tetragonal SrMgSe₂ [P4/mmm] by DFT (LDA) (remark: doubtful: the cell and its end members may not have kept one structure) -> energy of mixing from MgSe and SrSe in the Fm-3m structure 155.9 meV/atom